r²SCAN + one-dimensional multiphonon theory with HSE06 coupling run on monoclinic HfO2 (P21/c), Ca on Hf's site next to interstitial F, net spin 1 μB at charge -2 and 0 μB at charge -3, in a metastable form at charge -3 (remark: one charge is never the lowest (negative U); other routes probably dominate; such values missed their lab check badly, and real capture can be far faster) finished: direct non-radiative multiphonon capture cross-section for electrons at 300 K, defect initially in charge state -2 = 1.5e-23 cm²
r²SCAN+rVV10 run on OH-terminated α-cristobalite SiO2(101) with 4.9 OH nm⁻² as single silanols, reaction Y-O-H* + GaMe3 → Y-O-GaMe2* + CH4 (next cycle's ligand exchange; following O-H* + YCp3 → O-Y(C5H5)2* + CpH and then O-Y(C5H5)2* + H2O → O-Y(C5H5)(OH)* + CpH and then O-Y(C5H5)(OH)* + H2O → O-Y(OH)2* + CpH; the grafted Y is bonded to three O and one OH of the surface), periodic cell with a 1.63 nm² cross section (remark: a surface group had already gained or lost an atom, unlike in the equation; the starting fragment isn't quite the equation's) finished: highest occupied level of the slab relative to the vacuum level after the reaction and removal of any gaseous product = -5.76 eV, vacuum-referenced LUMO level of the slab after the step and desorption of any gaseous product = -1.44 eV, change in slab dipole per cell along the outward normal from before to after the step, once any volatile product has left = -0.05 e Å